InGaZnO₄ (amorphous, low density, 5.24 g/cm³), In atom (bonded to 6 O; 3.25 Å from the defect) at interstitial H (charge -1; as a hydroxyl; nearest metals Zn at 2.3 Å, Zn at 2.6 Å, In at 2.9 Å, In at 3.0 Å and In at 3.3 Å)
functional: r²SCAN
remark: such values missed their lab check, which had only other elements; a learned potential made the glass; metals trap two of the electrons, and in HSE06 such forms are almost never as stable as charge +1
¹¹⁵In nuclear quadrupole coupling constant (C_Q): 217 MHz
η (EFG): 0.65